Cd2SbBr (P3m1), at 8 GPa
functional: r2SCAN+rVV10
calculated VBM–CBM gap: 0.0 eV

tetragonal PbSi₇ (I4̄2m, #121)
functional: PET-MAD-S 1.6 (machine-learned potential)
B0: 76 GPa

tetragonal Mg₂TlInH₆ (P4/mmm, #123), biaxial ε∥ = +2.4%, (100) plane
functional: PET-OMat-S (machine-learned potential)
strain energy: 3.140 meV atom⁻¹
mean in-plane stress σ∥ (positive = tensile): 1.519 GPa

GaAlAs2 (P3m1)
functional: r2SCAN+D4
ΘD (elastic): 369.4 K

trigonal TiSn₃S₃Se₅ (P3m1, #156), biaxial ε∥ = +1%, (0001) plane
functional: PBE+D3(BJ)
calculated minimum vertical band gap: 0.379 eV

NiFePBr, sheet, +0.8% in-plane uniaxial strain perpendicular to the shortest lattice vector
functional: DFT (PBEsol)
in-plane strain perpendicular to the loading direction: -0.194 %

cubic Al₃GaAs₄ (P4̄3m, #215)
functional: DFT (PBEsol)
atomic volume: 23 Å3/atom

ZrRuPdSi2 (I-4m2)
functional: PET-OMat-S (machine-learned potential)
E_f: -0.8 eV atom⁻¹

CdGeI₄, sheet
functional: DFT (PBE)
ionization potential: 6.2 eV

TiO₂ (anatase)
functional: PBE+U
remark: doubtful: it includes the strain energy of another functional's geometry
total-energy difference E − E_Pnma: -86.40 meV atom⁻¹

rhombohedral Hg₂STe (R3m, #160)
functional: SevenNet-0 (machine-learned potential)
atomic volume: 32 Å3/atom

cubic SrVO₃, biaxial ε∥ = +0.5%, (111) plane
functional: DFT (PBEsol)
unit cell dimension a: 3.820 Å
mass density: 5.559 g/cm^3
mean nearest-neighbour distance: 2.067 Å
d_min(O–first shell): 1.910 Å
distance from O to its farthest first-shell neighbor: 1.910 Å
lattice strain perpendicular to the (111) planes: -0.328 %
expt.: unstrained SrVO3 (perovskite, Pm-3m): a = 3.841 Å (powder diffraction)

TaNbSe₂S₂I₄, sheet, +0.75% in-plane uniaxial strain perpendicular to the shortest lattice vector
functional: DFT (PBE)
CBM depth below vacuum: 3.6 eV

cubic CaTiO₃ (Pm3̄m, #221), cell parameters taken from PbTiO₃
functional: GW (G0W0@PBE)
calculated VBM–CBM gap: 3.2 eV
expt.: unstrained CaTiO3 (orthorhombic, Pnma): band gap 3.6 eV

orthorhombic In₄GaSb₃N₂ (Imm2, #44)
functional: DFT (PBEsol)
mass density: 6.408 g/cm^3
mean nearest-neighbour distance: 2.298 Å
unit cell dimension a: 4.030 Å
b lattice parameter: 20.29 Å
length of lattice vector c: 5.847 Å
mean distance between the nitrogen site and the 4 closest atoms: 2.170 Å

HfNbCN (R3m), +1.5% uniaxial strain along [1-100]
functional: r2SCAN meta-GGA
atomic volume: 12 Å3/atom